{"formula": "NbSi₂", "sg": "No. 180", "case": "Ir on the Si site (IrSi)", "xc": "PBEsol on r2SCAN geometries", "remark": "not checked against measurements", "dissolution energy of Ir with elemental bulk Ir and Si as reference states [eV]": 1.53}
{"formula": "MoSi2", "sg": "I4/mmm", "case": "Ir on Si's site, rich limits set by the pure elements or spontaneous vacancies, ignoring other compounds", "xc": "r2SCAN", "remark": "not checked against measurements; may not be converged with the cell's size", "solution energy of Ir under Mo-rich conditions, relative to bulk Ir [eV]": 2.48, "solution energy of Ir under Si-rich conditions, relative to bulk Ir [eV]": 3.18}
{"formula": "Ru₂Al₃", "sg": "No. 139", "case": "P interstitial (Pᵢ), most stable site, P next to 2 Al and 4 Ru, P taken from PH3 with release of H2", "xc": "r2SCAN+rVV10 on rescaled r2SCAN geometries", "remark": "not checked against measurements", "solution energy without ZPE correction [eV]": 2.49, "solution energy with zero-point vibrational energy (ZPVE) evaluated at the r2SCAN level [eV]": 2.33}
{"formula": "Nb₄N₃", "sg": "No. 139", "case": "Mn on the Nb site (MnNb), the lowest of the inequivalent sites", "xc": "r2SCAN", "remark": "not checked against measurements", "dissolution energy of Mn with elemental bulk Mn and Nb as reference states [eV]": 1.23}
{"formula": "interstitial Nb atom in amorphous hydrogenated silicon nitride, a-SiN:H, containing 20 at.% H", "case": "charge +3, Fermi level at mid-gap, mean over cells' lowest sites", "xc": "r2SCAN+rVV10 on r2SCAN geometries", "remark": "not checked against measurements; the glass is a bond-switching model; the guest binds to a flaw of the glass in some cells", "solution energy relative to bulk Nb [eV]": 3.83, "incorporation energy relative to an isolated Nb atom [eV]": -2.93}
{"formula": "MoC", "sg": "No. 187", "case": "Re on the Mo site (ReMo)", "xc": "RPBE on r2SCAN geometries", "remark": "not checked against measurements", "dissolution energy of Re with elemental bulk Re and Mo as reference states [eV]": 0.04}
{"formula": "TiSi₂", "sg": "No. 63", "case": "Ir on the Ti site (IrTi)", "xc": "RPBE on r2SCAN geometries", "remark": "not checked against measurements", "dissolution energy of Ir with elemental bulk Ir and Ti as reference states [eV]": 2.20}
{"formula": "Mo3Si", "sg": "Pm-3n", "case": "In on Si's site, rich limits set by the pure elements or spontaneous vacancies, ignoring other compounds", "xc": "optB86b-vdW on r2SCAN geometries", "remark": "not checked against measurements", "solution energy of In under Mo-rich conditions, relative to bulk In [eV]": 0.87, "solution energy of In under Si-rich conditions, relative to bulk In [eV]": 2.09}
{"formula": "ZrC", "sg": "No. 225", "case": "Pd on the C site (PdC), rich limits set by the pure elements or spontaneous vacancies, ignoring other compounds", "xc": "RPBE on r2SCAN geometries", "remark": "not checked against measurements", "solution energy of Pd under Zr-rich conditions, relative to bulk Pd [eV]": 2.48, "solution energy of Pd under C-rich conditions, relative to bulk Pd [eV]": 3.36}
{"formula": "interstitially incorporated Ir in amorphous Y₂O₃", "case": "charge +1, Fermi level at mid-gap, mean over cells' lowest sites", "xc": "r2SCAN", "remark": "not checked against measurements; a learned potential made the glass; the glass settled further in some cells", "solution energy relative to bulk Ir [eV]": 1.63, "incorporation energy relative to an isolated Ir atom [eV]": -5.48}
{"formula": "Nb₂N", "sg": "No. 162", "case": "Sn on the Nb site (SnNb), rich limits set by the pure elements or spontaneous vacancies, ignoring other compounds", "xc": "optB86b-vdW on r2SCAN geometries", "remark": "not checked against measurements", "solution energy of Sn under Nb-rich conditions, relative to bulk Sn [eV]": 3.16, "solution energy of Sn under N-rich conditions, relative to bulk Sn [eV]": 1.59}
{"formula": "V₂AlC", "sg": "No. 194", "case": "W on the vanadium site (W_V)", "xc": "PBEsol on r2SCAN geometries", "remark": "not checked against measurements", "dissolution energy of W with elemental bulk W and V as reference states [eV]": 0.79}
{"formula": "PtAl₂", "sg": "No. 225", "case": "Y on the Al site (YAl), rich limits set by the pure elements or spontaneous vacancies, ignoring other compounds", "xc": "r2SCAN", "remark": "not checked against measurements; may not be converged with the cell's size", "solution energy of Y under Pt-rich conditions, relative to bulk Y [eV]": -0.92, "solution energy of Y under Al-rich conditions, relative to bulk Y [eV]": 0.53}
{"formula": "TiSi", "sg": "No. 62", "case": "Mg on the Si site (MgSi), rich limits set by the pure elements or spontaneous vacancies, ignoring other compounds", "xc": "PBEsol on r2SCAN geometries", "remark": "not checked against measurements", "solution energy of Mg under Ti-rich conditions, relative to bulk Mg [eV]": 1.13, "solution energy of Mg under Si-rich conditions, relative to bulk Mg [eV]": 2.84}
{"formula": "TiSi₂O₆ glass", "case": "one CO2 molecule, at one cell's lowest site, centred 2.92 Å from the nearest atom of the undisturbed glass, closest contact O to O 2.80 Å", "xc": "r2SCAN on r2SCAN+rVV10 geometries", "remark": "not checked against measurements; a learned potential made the glass; for the intact gas, which may also react with the glass", "energy of solution from the gas phase (negative if energetically favourable) [eV]": -0.13}
{"formula": "RhAl", "sg": "Pm-3m", "case": "K on Rh's site", "xc": "PBEsol on r2SCAN geometries", "remark": "not checked against measurements; may not be converged with the cell's size", "dissolution energy of K with elemental bulk K and Rh as reference states [eV]": 6.81}
{"formula": "Co", "sg": "No. 194", "case": "vacancy-trapped sulfur, ferromagnetic, S next to 12 Co, including the vacancy's formation, S taken from S2 gas", "xc": "RPBE", "remark": "not checked against measurements", "solution energy without ZPE correction [eV]": 0.34, "solution energy E_sol including zero-point energy [eV]": 0.33}
{"formula": "an extra Cr atom in hydrogenated amorphous silicon carbonitride (SiCN:H) with 39% H", "case": "charge +3, Fermi level at mid-gap, mean over cells' lowest sites", "xc": "DD-PBE0 on r2SCAN geometries", "remark": "not checked against measurements; the glass is a bond-switching model; the glass settled further in some cells", "incorporation energy relative to an isolated Cr atom [eV]": 2.72}
{"formula": "TiB₂", "sg": "No. 191", "case": "Zn on the Ti site (ZnTi)", "xc": "r2SCAN", "remark": "not checked against measurements; may not be converged with the cell's size", "dissolution energy of Zn with elemental bulk Zn and Ti as reference states [eV]": 5.01}
{"formula": "TiAl₃", "sg": "No. 139", "case": "Y on the Ti site (YTi)", "xc": "PBEsol on r2SCAN geometries", "remark": "not checked against measurements", "dissolution energy of Y with elemental bulk Y and Ti as reference states [eV]": 0.98}
{"formula": "WC", "sg": "No. 187", "case": "bound F–vacancy pair, with the vacancy on the W site,, F next to 2 W and 6 C, including the vacancy's formation, F taken from F2 gas, removed W referred to the pure element", "xc": "r2SCAN", "remark": "not checked against measurements", "solution energy without ZPE correction [eV]": 5.30, "solution energy E_sol including zero-point energy [eV]": 5.36}
{"formula": "La₂Si₂O₇ glass", "case": "one Ne atom, at one cell's lowest site, centred 2.91 Å from the nearest atom of the undisturbed glass, closest contact Ne to O 2.92 Å", "xc": "r2SCAN+rVV10", "remark": "not checked against measurements; a learned potential made the glass; a structure isn't fully relaxed", "energy of solution from the gas phase (negative if energetically favourable) [eV]": -0.19, "zero-point energy correction to the solution energy [eV]": 0.02}
{"formula": "an extra Ti atom in amorphous Al2O3", "case": "charge +2, Fermi level at mid-gap, mean over cells' lowest sites", "xc": "r2SCAN", "remark": "not checked against measurements; a learned potential made the glass", "solution energy relative to bulk Ti [eV]": -0.87, "incorporation energy relative to an isolated Ti atom [eV]": -5.51}
{"formula": "Ta₅N₆", "sg": "No. 193", "case": "bound C–vacancy pair, with the vacancy on the N site,, C next to 5 Ta and 1 N, including the vacancy's formation, C taken from CH4 with release of H2, removed N referred to the pure element", "xc": "PBEsol on rescaled r2SCAN geometries", "remark": "not checked against measurements; the real crystal is probably full of vacancies, unlike this ideal one", "solution energy without ZPE correction [eV]": 2.61, "solution energy with zero-point vibrational energy (ZPVE) evaluated at the r2SCAN level [eV]": 2.09}